When a single Au atom adsorbed on monolayer 1T-HfSe2 is calculated with r2SCAN+rVV10 (remark: may depend on the cell and k-mesh), the distance to the nearest Se atom (at its lowest site) is 2.49 Å, the height above the clean surface's outermost atom (at its lowest site) is 0.48 Å, the Bader charge (at its lowest site) is -0.22 e and the magnitude of its Hirshfeld spin moment (at its lowest site) is 0.02 μB.